First-principles data

Q: What does r2SCAN give for a cubic V₂W(331) slab (space group Fd3̄m, No. 227)?
A: The surface energy is 3.49 J m-2.

Q: What does r2SCAN give for tetragonal CuZnAuSiTe₄ (space group I4̄, No. 82)?
A: The bulk modulus K is 56 GPa.

Q: What does r²SCANh give for BaPbTi2O6 (space group P3m1)?
A: The high-frequency relative permittivity is 5.54, the min. optical phonon freq. (Γ point) is -62 1/cm and the ω_max(Γ) with LO–TO splitting is 835 1/cm.

Q: What does r2SCAN give for the (101) surface of Mo4ReSi3 (space group I4/mcm)?
A: The surface energy is 2.35 J m-2.

Task: estimate the r²SCAN+rVV10 result for U8VMo2Tc (space group Pmmm).
Answer: crystallographic density Dx 17.82 g/cm³, formation energy ΔEcp relative to the most competing phases 45 meV per atom, cohesive energy per atom 6.00 eV atom⁻¹ and total density of states (TDOS) at EF 1.24 per eV per atom

Task: estimate the r²SCAN, with a whole hole result for (NH4)2HfBr6 (space group Fm-3m) (element: N, hole: whole).
Answer: N K-edge E0 (first inflection, FCH) 405.2 eV, full-core-hole first-peak position in N 1s XAS 405.6 eV, full-core-hole (FCH) N 1s photoabsorption cross section at the lowest-energy peak 10.336 Mb and N K-edge XAS energy at maximum intensity, E_max (FCH) 405.6 eV

Q: What does r2SCAN give for Ca7Si16O39 (space group P-3)?
A: The net magnetization is 0.00 μB per atom.

Task: estimate the phonons alone in r²SCAN, at 300 K result for tetragonal NaSrCaAu₂ (space group P4₂/mnm, No. 136).
Answer: electronic mean free path ℓ at T = 300 K calculated with r²SCAN 11.0 nm

Q: What does r2SCAN give for cubic HfMnCo₂ (space group Fm3̄m, No. 225)?
A: The largest local moment is 3.48 μB, the volume magnetization μ0M is 1.09 T, the magnitude of the spin polarization at the Fermi level is 65 % and the energy of the lowest non-ferromagnetic order relative to the ferromagnetic state is 149 meV per magnetic atom.

Task: estimate the r²SCAN, with independent particles result for trigonal Zr₃TiTa₁₆N₂₄ (space group P312, No. 149).
Answer: n (film, λ = 248 nm) 2.78

Q: What does r2SCAN give for rhombohedral TiTaRe₂ (space group R3̄m, No. 166)?
A: The enthalpy of formation is -0.50 eV atom⁻¹.

Task: estimate the linear response in r²SCAN result for Mo4N2H (space group P-3m1) (spin-orbit: if heavy).
Answer: electron-phonon coupling constant 0.39

Q: What does r²SCAN+rVV10 give for orthorhombic CsRbCdSiSe₄ (space group Pca2₁, No. 29)?
A: The bulk modulus K is 25 GPa.

Q: What does linear response in r²SCAN give for hexagonal Hf₂Zr₃Pt₃ (space group P6₃/mcm, No. 193)?
A: The electron-phonon coupling constant is 0.78.

Q: What does r²SCAN+rVV10 give for a tetragonal LiAgPbSiS₄(101) slab (space group I4̄, No. 82)?
A: The surface energy is 0.46 J m-2.

Q: What does r²SCAN+D4 give for orthorhombic germanium telluride (space group Pnma, No. 62)?
A: The enthalpy of formation is -0.02 eV atom⁻¹.
As measured, GeTe (R3m) has a formation enthalpy of -7.8 kcal/mol (298 K).

Task: estimate the phonons alone in r²SCAN, at 300 K result for cubic Li₂PtAl (space group F4̄3m, No. 216).
Answer: electronic mean free path ℓ at T = 300 K calculated with r²SCAN 12.9 nm

Task: estimate the r²SCAN+U result for tetragonal Pb₂FeNbO₆ (space group I4mm, No. 107).
Answer: crystallographic density Dx 8.10 g/cm³ and formation energy ΔEcp relative to the most competing phases 25 meV per atom
In the lab, PbNb0.5Fe0.5O3 (alloy, rhombohedral perovskite, R3m) shows a density of 8.47 g/cm³ (ceramic, 298 K, X-ray density, X-ray diffraction).

Q: What does r2SCAN give for hexagonal SrCa₃Al₄Ge₄ (space group P6̄m2, No. 187)?
A: The enthalpy of formation is -0.54 eV atom⁻¹.

Q: What does r²SCAN+rVV10 give for cubic Mg₃HgSe₄ (space group P4̄3m, No. 215)?
A: The crystallographic density Dx is 4.58 g/cm³, the formation energy ΔEcp relative to the most competing phases is 31 meV per atom and the cohesive energy per atom is 3.26 eV atom⁻¹.

Task: estimate the r²SCAN+rVV10 result for triclinic NF₃·3HF (space group P1, No. 1).
Answer: enthalpy of formation -1.21 eV atom⁻¹

Q: What does strained cells' levels (r²SCAN, without spin-orbit coupling) give for CsGe7P15 (space group R3m) (temperature: 900, bands: hse06, carriers: electrons, doping: 19)?
A: The CBM deformation potential E_def is 1.5 eV.

Q: What does r2SCAN give for orthorhombic Ni₃ZnAlGe₅ (space group Immm, No. 71)?
A: The shear modulus μ is 49 GPa and the elastic modulus is 129 GPa.

Task: estimate the Boltzmann equation in r²SCAN+U result for tetragonal K₉NaNi₅O₁₀ (space group I4, No. 79) (temperature: 300).
Answer: mean phonon Γ/ω at 300 K (r2SCAN+U BTE) 9.03 %

Task: estimate the r2SCAN result for monoclinic KGeTaO₅ (space group C2/c, No. 15).
Answer: net magnetization 0.00 μB per atom

Q: What does AMSET (on r²SCAN's bands) give for rhombohedral CuBS₂ (space group R3c, No. 161)?
A: The μe in the photodiode is 9.8 cm²/Vs and the hole mobility in the photodiode is 7.8 cm²/Vs.

Task: estimate the r2SCAN result for monoclinic BeSi₂O₅ (space group P2/c, No. 13).
Answer: first-step gravimetric water uptake from ice, relative to the starting solid 3.1 %

Task: estimate the r²SCAN+rVV10 result for cubic KAcTe₂ (space group Fd3̄m, No. 227).
Answer: bulk modulus K 28 GPa

Q: What does r²SCAN, from the optical spectrum give for monoclinic AgPd₂Al₅O₈(OH)₂ (space group P2/m, No. 10)?
A: The Drude plasma frequency is 2.28 eV.

Task: estimate the r2SCAN result for orthorhombic RaAu₂SnS₄ (space group I222, No. 23).
Answer: crystallographic density Dx 6.51 g/cm³, formation energy ΔEcp relative to the most competing phases 14 meV per atom and cohesive energy per atom 3.80 eV atom⁻¹

Q: What does r2SCAN give for orthorhombic ZnMn₂N₃ (space group Immm, No. 71)?
A: The largest local moment is 3.00 μB, the volume magnetization μ0M is 0.00 T, the magnitude of the spin polarization at the Fermi level is 0.00 % and the energy of the lowest non-ferromagnetic order relative to the ferromagnetic state is -45.9 meV per magnetic atom.

Task: estimate the r²SCAN+rVV10 result for MgSn4Se5 (space group I4/m).
Answer: calculated energy gap 0.40 eV